DFT results

monoclinic Ga3Ni7 in C2/m | r2SCAN meta-GGA | heat of formation -0.30 eV atom⁻¹